First-principles data

* 4H-SiC in P6$_{3}$mc, lithium at the silicon position, 4H polytype, quasi-cubic (k) Si site, neutral, 3 unpaired electrons, 1e20 defects/cm³: r2SCAN + T-matrix and Boltzmann transport (remark: this method missed its lab check; leaves out scattering by the defect's spin or reorientation; the change in the bonds probably reaches beyond the atoms calculated) lattice thermal conductivity at 300 K (perpendicular to c) 199 W/(m K), lattice thermal conductivity at 300 K (along c) 173 W/(m K)